| Compound | Case | Functional | Total number of gauche linkages in the tails [per cell] | Average number of bonds formed with the substrate [per molecule] | Bond length ⟨r(O_mol–Sr_surf)⟩ [Å] | F(molecule)–Sr(surface) bond length [Å] |
|---|---|---|---|---|---|---|
| bare tetragonal SrTiO3(001), SrO-ended | ordered monolayer of the carboxylic acid C11H5F17O2 (R-COOH → RCOO* + H*, R = 1H,1H,2H,2H-perfluorodecyl, H* on a surface anion), 2.2 molecules per nm², 2 per cell | rev-vdW-DF2 | 1 | 2.5 | 2.48 | 2.92 |